KP2 (Fd-3m) by DFT-r2SCAN (remark: doubtful) -> heat of formation 0.12 eV/atom
Pb2HfSnO6 (Pmm2) by vdW-DF-cx (remark: doubtful: it includes the strain energy of another functional's geometry) -> heat of formation -2.13 eV/atom
Cu3Sn (P63/mmc) by DFT-PBEsol -> heat of formation -0.03 eV/atom; vs expt.: Cu3Sn (ε): formation enthalpy = -33 kJ/mol (298 K)
GeNb3Ru3Si2Sn (Pm) by rev-vdW-DF2 -> heat of formation -0.23 eV/atom
T1-phase sodium niobate by DFT-PBE (remark: doubtful: it includes the strain energy of another functional's geometry) -> heat of formation -2.46 eV/atom; vs expt.: NaNbO3 (orthorhombic, Pbcm): formation enthalpy = -1287 kJ/mol (298 K)
wurtzite boron phosphide (P63mc) by DFT-PBE -> heat of formation -0.42 eV/atom; vs expt.: BP (cubic, F-43m): formation enthalpy = -27.6 kcal/mol (298 K)
F12MnNi3Rb4 (R-3m) by PBE+U -> heat of formation -2.74 eV/atom
AgAsH4O4 (P2/m) by SevenNet-l3i5+D3(BJ) (machine-learned potential) (remark: doubtful: it relaxed to a cell whose proportions differ from the given one's by over 8%) -> heat of formation -0.72 eV/atom
Al2BiLuO6 (P4/mmm) by DFT-PBEsol -> heat of formation -2.68 eV/atom
CeCuSn (P63mc) by PBE+D3 (remark: doubtful: it includes the strain energy of another functional's geometry) -> heat of formation -0.42 eV/atom
GaIn2V (P42/mnm) by DFT-PBE -> heat of formation 0.03 eV/atom
Al3InO6 (R-3) by DFT-PBE -> heat of formation -2.54 eV/atom
Zn2GaIn3O8 (Cm) by SevenNet-l3i5 (machine-learned potential) -> heat of formation -1.56 eV/atom
GeMgO4Zn (Imma) by MACE-MPA-0 (machine-learned potential) -> heat of formation -2.03 eV/atom
Ni3Pt (Fm-3m) by MACE-MPA-0 (machine-learned potential) -> heat of formation 0.04 eV/atom
BeCdPb2Ti (P4/nmm) by PET-OMat-S (machine-learned potential) -> heat of formation 0.35 eV/atom